| crystal | symmetry | theory | volume per atom [Å^3/atom] |
|---|---|---|---|
| U2Mn12P7 | P-6, #174 | r²SCAN | 14 |
| CaLaAuSi3 | Fmmm | r²SCAN | 22 |
| Y2ScAg2 | P4/mbm, #127 | r²SCAN | 25 |
| HfTiNb | C2/m, #12 | r²SCAN | 19 |